Calculated properties

When monoclinic Np2CeK3Te6 (C2/m, No. 12) is calculated with r2SCAN+rVV10, the magnetic polarization J is 0.24 T.

We ran r²SCAN on ZrCu (Pm-3m) and found that its magnetic polarization J is 0.26 T and its P(EF) is -3 %.

Experimentally, LaFe4As12 (Im-3) has a saturation moment per atom of 0.00353 μB (filled skutterudite). We ran r²SCAN on filled skutterudite LaFe4As12 (Im-3) and found that its magnetic polarization J is 0.039 T and its P(EF) is -97 %.

We ran r²SCAN on cubic CoFeMn2 (F-43m, No. 216) and found that its magnetic polarization J is 1.00 T and its P(EF) is -26 %.

When K2NiSnO4 (C2) is calculated with r2SCAN+U, the magnetic polarization J is 0.18 T.

When monoclinic Pu2HCl3 (C2/m, No. 12) is calculated with r²SCAN, the magnetic polarization J is 0.96 T and the P(EF) is 100 %.

When YNi2Sb (P63/mmc) is calculated with r²SCAN, the magnetic polarization J is 0.060 T and the P(EF) is 24 %.

When monoclinic TiMn3Mg2S8 (C2/m, No. 12) is calculated with r²SCAN, the magnetic polarization J is 0.15 T and the P(EF) is 15 %.